ordered In₀.₅Ga₀.₅CrO₃ (space group R3, no. 146) / HSE06 / calculated band gap 4.06 eV
CrNi₅Rh₂ (space group Pbam, no. 55) / r2SCAN / calculated band gap 0.00 eV